DFT results

bare m-HfO2(001) surface, surface Hf atom (bonded to 6 O and H; 1.0 Å below the adsorbate-free surface's top heavy atom) beside reacted SiH3(NiPr2) (split into C6H16NSi (on Hf and O) and H (on Hf)), adsorbed at a surface density of 0.95 × 10¹⁴ per cm² by r²SCAN+rVV10 (remark: the surface is metastable, as it has a lower form; other products may be lower) => Hf-O bond length (min) 2.01 Å, largest bond length d(Hf–O) 2.66 Å, d(Hf–H) 2.13 Å